Computed values

With r²SCAN+rVV10 with HSE06 band edges, we obtain for cubic CaSe(100) on top of orthorhombic SrH2(011) a band offset VBM(CaSe) − VBM(SrH2) of 1.02 eV and a band offset CBM(CaSe) − CBM(SrH2) of -0.341 eV.

With r²SCAN+rVV10 with HSE06 band edges, we obtain for tetragonal SnF4(001) on top of tetragonal Ba2CaWO6(001) a band offset VBM(SnF4) − VBM(Ba2CaWO6) of -3.96 eV and a band offset CBM(SnF4) − CBM(Ba2CaWO6) of -2.66 eV.

Calculations on R-3c Al2O3(01-12) on Pnma BaSi2O5(100) with r²SCAN+rVV10 with HSE06 band edges yield a band offset VBM(Al2O3) − VBM(BaSi2O5) of 1.15 eV and a band offset CBM(Al2O3) − CBM(BaSi2O5) of 2.67 eV.

Calculations on tetragonal ZnF2(110) on top of cubic Ge(110), lattice match 2 with r²SCAN+rVV10 with HSE06 band edges yield a band offset VBM(ZnF2) − VBM(Ge) of -4.63 eV and a band offset CBM(ZnF2) − CBM(Ge) of 0.856 eV.